First-principles data

When the (10-10) surface of PbAl2ZrO6 in P-3m1 (6.0 Å film) is calculated with r²SCAN+rVV10, the surface energy σ is 0.5 J/m^2.